Calculated properties

Crystal  System  Functional  Remark  Bader net atomic charge of the reacting O at the saddle point [e]  Bader net atomic charge of the reacting Si at the saddle point [e]  Bader net atomic charge of the reacting Hf at the saddle point [e]  Bader net atomic charge of the reacting Cl at the saddle point [e]
a-SiO$_2$ with an OH site density of 4.1 sites/nm²  reaction O-[C3H9Si]* + HfCpCl3 → O-Hf(C5H5)Cl2* + [C3H9Si]Cl (HfCpCl3 = trichloro(cyclopentadienyl)hafnium) at a full inhibitor layer of (dimethylamino)trimethylsilane (bound by SiMe3(NMe2) + H* → SiC3H9* + C2H7N; 2.8 per nm²), 1.45 nm² periodic slab model  r²SCAN+rVV10  one patch of a glass that a learned potential made; the slab has a lower form  -1.54  2.82  2.40  -0.68